When BaAg$_2$SnS$_4$ (I222, orthorhombic) is calculated with r2SCAN, the hole mass (along b) is 0.39 m_e, the hole mass (along a) is 0.44 m_e and the hole mass (along c) is 0.82 m_e. We ran r²SCAN+rVV10 on HfI$_2$Cl$_2$ (P2/c, monoclinic) and found that its hole mass (at 2° from [101]) is 0.73 m_e, its hole mass (along [10−1]) is 12 m_e and its hole mass (along b) is 20 m_e. When FeAlCrO$_4$ (C2/c, monoclinic) is calculated with r²SCAN+U, the hole mass (at 11° from a) is 4.2 m_e, the hole mass (at 11° from the normal to the ab plane) is 7.5 m_e and the hole mass (along b) is 15 m_e. We ran r²SCAN+U+rVV10 on NaIn$_3$Cr$_2$Cl$_9$ (C2/m, monoclinic) and found that its hole mass (along [10−1]) is 0.59 m_e, its hole mass (along b) is 4.2 m_e and its hole mass (at 20° from [101]) is 5.0 m_e. We ran r²SCAN+U on NiPd(BO$_3$)$_2$ (R$\bar{3}$, rhombohedral) and found that its hole mass (in the ab plane) is 3.9 m_e and its hole mass (along c) is 1.8 m_e. We ran r²SCAN+rVV10 on NaLi$_2$NpBr$_8$ (P$\bar{1}$, triclinic) and found that its hole mass (at 11° from b) is 2.8 m_e, its hole mass (at 7° from the normal to the ab plane) is 13 m_e and its hole mass (at 14° from the normal to the bc plane) is 20 m_e. When Rb3Ce2ScS6 (C2/m) is calculated with r²SCAN+rVV10, the hole mass (along b) is 33 m_e and the hole mass (along a) is 34 m_e. When K$_3$Tl(SeO$_3$)$_2$ (P$\bar{3}$, trigonal) is calculated with r2SCAN, the hole mass (in the ab plane) is 0.72 m_e and the hole mass (along c) is 2.2 m_e. When Cd$_2$Ge$_3$O$_8$ (C2/m, monoclinic) is calculated with r2SCAN, the hole mass (along b) is 1.2 m_e, the hole mass (at 2° from a) is 2.1 m_e and the hole mass (at 2° from the normal to the ab plane) is 32 m_e. When Cs$_3$VO$_3$Se (P2$_1$/m, monoclinic) is calculated with r²SCAN+rVV10, the hole mass (along b) is 3.8 m_e and the hole mass (along a) is 12 m_e. When CdScO(AsO$_4$) (C2/c, monoclinic) is calculated with r2SCAN, the hole mass (at 6° from the normal to the ab plane) is 1.5 m_e, the hole mass (at 6° from a) is 4.9 m_e and the hole mass (along b) is 17 m_e. We ran r2SCAN on K2AgPbF8 (P-1) and found that its hole mass (at 7° from [1−10]) is 7.4 m_e and its hole mass (at 15° from the normal to the ab plane) is 37 m_e. When KMnS2 (C2/c) is calculated with r2SCAN, the hole mass (at 9° from c) is 0.90 m_e, the hole mass (at 9° from the normal to the bc plane) is 9.2 m_e and the hole mass (along b) is 46 m_e. When La$_2$ICl$_5$ (Pm, monoclinic) is calculated with r²SCAN+rVV10, the hole mass (along b) is 1.9 m_e, the hole mass (at 5° from [101]) is 2.6 m_e and the hole mass (at 2° from [10−1]) is 9.1 m_e. We ran r2SCAN on Sc$_2$S$_3$ (Fddd, orthorhombic) and found that its hole mass (along b) is 0.72 m_e, its hole mass (along a) is 0.80 m_e and its hole mass (along c) is 0.87 m_e. We ran r²SCAN+U+rVV10 on Cs$_2$FeCl$_4$ (I4/mmm, tetragonal) and found that its hole mass (in the ab plane) is 4.7 m_e. We ran r2SCAN on Na$_2$Cr$_2$AsSe$_6$ (C2/m, monoclinic) and found that its hole mass (along b) is 0.61 m_e, its hole mass (at 2° from a) is 0.81 m_e and its hole mass (at 2° from the normal to the ab plane) is 16 m_e. We ran r²SCAN+rVV10 on Li$_4$Y$_3$NpTe$_8$ (R$\bar{3}$m, rhombohedral) and found that its hole mass (in the ab plane) is 0.41 m_e and its hole mass (along c) is 8.3 m_e. We ran r²SCAN+rVV10 on Rb$_3$TaPo$_2$S$_2$ (Fmm2, orthorhombic) and found that its hole mass (along b) is 0.51 m_e and its hole mass (along c) is 0.75 m_e. We ran r2SCAN on BaF6Nb (C2/m) and found that its hole mass (normal to the ab plane) is 18 m_e. When K2ZrI2Br4 (C2/m) is calculated with r²SCAN+rVV10, the hole mass (at 19° from the normal to the bc plane) is 1.3 m_e, the hole mass (along b) is 2.0 m_e and the hole mass (at 19° from c) is 3.0 m_e. We ran r2SCAN on Bi$_5$Os$_2$O$_{12}$ (C2/m, monoclinic) and found that its hole mass (at 18° from a) is 0.99 m_e, its hole mass (at 18° from the normal to the ab plane) is 2.0 m_e and its hole mass (along b) is 2.5 m_e. We ran r2SCAN on Ge$_2$OF$_5$ (C2/m, monoclinic) and found that its hole mass (along b) is 1.0 m_e, its hole mass (at 6° from c) is 11 m_e and its hole mass (at 6° from the normal to the bc plane) is 21 m_e. We ran r2SCAN on KSrAsO$_4$ (P2$_1$2$_1$2$_1$, orthorhombic) and found that its hole mass (along a) is 7.8 m_e, its hole mass (along c) is 11 m_e and its hole mass (along b) is 12 m_e. We ran r2SCAN on HoAcO3 (Pnma) and found that its hole mass (along c) is 2.1 m_e, its hole mass (along a) is 4.0 m_e and its hole mass (along b) is 4.7 m_e. We ran r2SCAN on GdLu3S6 (P21/m) and found that its hole mass (at 3° from [10−1]) is 0.31 m_e, its hole mass (along b) is 1.5 m_e and its hole mass (at 4° from [101]) is 1.8 m_e. We ran r²SCAN+rVV10 on C18H8Cl4O2 (C2/c) and found that its hole mass (at 13° from a) is 1.9 m_e, its hole mass (along b) is 6.4 m_e and its hole mass (at 13° from the normal to the ab plane) is 7.6 m_e. We ran r²SCAN+U on ZnMnO3 (Pnma) and found that its hole mass (along a) is 2.3 m_e, its hole mass (along b) is 2.7 m_e and its hole mass (along c) is 3.1 m_e. We ran r2SCAN on Na$_2$ZnSi$_2$O$_6$ (Fdd2, orthorhombic) and found that its hole mass (along a) is 7.9 m_e, its hole mass (along b) is 12 m_e and its hole mass (along c) is 13 m_e. When Cs$_2$CoVS$_4$ (Fddd, orthorhombic) is calculated with r²SCAN+rVV10, the hole mass (along a) is 0.99 m_e and the hole mass (along c) is 9.3 m_e. We ran r²SCAN+rVV10 on CsBi (P2$_1$/c, monoclinic) and found that its hole mass (along b) is 0.33 m_e, its hole mass (along [101]) is 1.8 m_e and its hole mass (at 5° from [10−1]) is 3.4 m_e. When CrOBr (Pmmn, orthorhombic) is calculated with r²SCAN+U+rVV10, the hole mass (along b) is 0.50 m_e, the hole mass (along c) is 1.8 m_e and the hole mass (along a) is 3.6 m_e.